We ran vdW-DF-cx on CdI2-type platinum diselenide and found that its bulk elastic modulus is 60 GPa.

In the lab, YAlO3 (GdFeO3-type perovskite, Pnma) shows a bulk modulus of 192 GPa (isothermal, from high-pressure compression). We ran r2SCAN meta-GGA on yttrium orthoaluminate (YAlO3) (Pm-3m, #221) (lattice fixed to that of LaAlO3) and found that its bulk elastic modulus is 154 GPa.

When Ag (Fm-3m) is measured, the bulk modulus is 101 GPa. When Ag (Fm-3m) is calculated with MACE-MPA-0 (machine-learned potential), the bulk elastic modulus is 82 GPa.

When Fe (Fm-3m) is measured, the bulk modulus is 127 GPa (fcc, zero-pressure term of linear pressure fit, synchrotron X-ray diffraction). When fcc iron is calculated with DFT (PBE) (remark: not the ground state), the bulk elastic modulus is 211 GPa.